In the lab, unstrained LiNbO3 (R3c) shows a static permittivity of 28 (single crystal, along polar axis). With DFT-r2SCAN, we obtain for ferroelectric LiNbO3 (space group R3c) (-3% uniaxial strain along [1-100]) a static dielectric constant of 32.2.
Calculations on Co2PBr (space group P-6m2) (-1.5% biaxial strain in the (0001) plane, other dimensions held) with DFT-PBEsol yield an average Fermi velocity of 2.187 10⁵ m/s, a ΔE vs. the undeformed cell of 6.221 meV atom⁻¹ and a ⟨σ_∥⟩ (tension positive) of -4.870 GPa.
Calculations on GaAlO3 (space group Cm) (+1.6% biaxial strain in the (001) plane) with DFT-PBE yield a m_e* of 0.30 m_0.
With DFT-PBEsol, we obtain for a sheet of PbS an E_vac − E_VBM of 4.42 eV.